DFT results

* β-Si3N4 in P63/m, interstitial Rh, net spin 2 μB at charge +1 and 1 μB at charge 0: DFT (r2SCAN) mass-weighted displacement ΔQ between charge states +1 and 0 3.94 amu^½ Å, ΔR_max between charge states +1 and 0 0.36 angstrom
* amorphous ternary oxide containing indium and zinc in a mole ratio of 1 to 2, O atom (neighbours Zn at 2.02 Å (which has 4 O), Zn at 2.06 Å (4 O), Zn at 2.08 Å (4 O), In at 2.13 Å (5 O); 2.32 Å from the defect) at an O vacancy (charge +2; the missing O was bonded to 3 In and 2 Zn; nearest metals Zn at 2.2 Å, In at 2.4 Å, In at 2.4 Å, Zn at 2.4 Å and In at 2.6 Å): LAK on r2SCAN geometries (remark: such values missed their lab check; a learned potential made the glass) ¹⁷O C_Q 3.28 MHz, η (EFG) 0.58
* reactant complex of the gas-phase abstraction Ir(MeCp)(cod) + OH → Ir(cyclo[C(CH2)CHCHCHCH])(cod) + H2O, doublet; cod: 1,5-cyclooctadiene: PBE0-D3(BJ)//ωB97X-D3(BJ) (remark: not checked against measurements) ΔH_298 with respect to the isolated reactants -60.5 kJ/mol
* bare amorphous InGaZnO4, surface Ga atom (bonded to 4 O, and to S of the adsorbate; 1.7 Å below the adsorbate-free surface's top heavy atom) beside intact adsorbed H2S, coverage 0.86 per nm²: r2SCAN ΔSCF on r2SCAN+rVV10 geometries (remark: its lab check passed, but had no case like this; one small patch, and a learned potential made the glass; its calibration, in a metal, may not carry over; at best metastable, as a reacted form is lower) Ga 2p3/2 XPS binding energy referred to the vacuum level of the surface before adsorption and calibrated to a single measured peak 1122.86 eV
* gaseous Rh(CO)2, name: dicarbonylrhodium: ωB97M-V//ωB97X-D3(BJ) ΔE for anion relaxation from the neutral equilibrium structure -0.53 eV
* hydroxylated m-ZrO2(-111) with 4.5 bridging OH/nm², reaction O-H* + Hf(OtBu)4 → O-Hf(OtBu)3* + tBuOH (Hf(OtBu)4 = tetrakis(tert-butoxo)hafnium), supercell area of 1.33 nm²: r2SCAN+rVV10 (remark: not checked against measurements) energy of the adsorbed products relative to the separated reactants -2.15 eV, overall reaction energy, separated reactants to separated products -1.58 eV, overall energy change from isolated reactants to isolated products (with annealing of the surface) -1.80 eV, reaction energy for desorption of the gaseous product 0.57 eV
* GaN(0001) with adsorbed H, reaction GeH4(g) + H* → GeH3* + H2(g) (exchange with a surface group; the molecule's H atom bonds to the surface group's H atom, and the rest of the molecule stays on the surface) at a surface Ga atom, θ_H = 0.75 ML, cell area 1.05 nm²: ωB97M-V//r2SCAN+rVV10 (remark: not checked against measurements) Ea (relative to the adsorbed state) 1.50 eV, energy of the transition state above the separated reactants 0.84 eV, reverse barrier height with respect to the products in their adsorbed state 1.51 eV
* gaseous Ta(NH2)4, name: tetraamidotantalum: ωB97X-D3(BJ) Hirshfeld partial charge on tantalum 0.65 e, partial charge carried by each NH₂ moiety in the Hirshfeld scheme -0.16 e, Hirshfeld spin on Ta 0.80, Hirshfeld spin population ρs of each NH₂ ligand 0.05
* oxygen vacancy (V_O) close to the interface between amorphous Al2O3 and amorphous InGaZnO4, in the amorphous InGaZnO4, 1.5 Å away from interface 1: TASK (remark: one site in one model; a metastable level in HSE06; the glass itself may hold the carrier; a nearby site is lower; a lower state of another sort isn't counted; the carrier is trapped on other atoms nearby; a lower structure may be missing; the same calculation in HSE06 missed its lab check) (+2/+1) charge transition level above the VBM of amorphous InGaZnO4 1.92 eV
* GaMe3 adsorbed on fluorinated bixbyite In2O3(111), with 3.4 bridging F per nm², coverage 0.56 per nm², reacted: split into GaC2H6 (on O) and CH3 (on O), 1 Ga-C bond opened: rev-vdW-DF2//r2SCAN+rVV10 (remark: not checked against measurements; electrons probably enter the slab's conduction band, so it's sensitive to the cell and method; other products may be lower) adsorption energy of the reacted state relative to the gas-phase molecule (negative if exothermic) -1.70 eV
* α-quartz SiO2(0001) with 9.7 geminal silanols per nm², ordered monolayer of the silanetriol C2H8O3Si (O-H* + R-Si(OH)3 → O-Si(OH)2R* + H2O, R = ethyl), 4.87 molecules per nm², 1 per cell: optB88-vdW on rev-vdW-DF2 geometries (remark: not checked against measurements; the silanes aren't cross-linked) ΔE_rxn per molecule (vs uncoated surface + gas, negative if favourable) -0.72 eV
* (10-10)-plane 180° domain wall of wz-Ga0.667In0.333N, IDB* (zigzag) domain wall, one random supercell of 216 sites, no configurational averaging: HSE06 on r2SCAN+rVV10 geometries (remark: not checked against measurements) domain-wall energy 256 mJ/m², mean Eb for domain wall motion by one step, wall kept flat 541 mJ/m²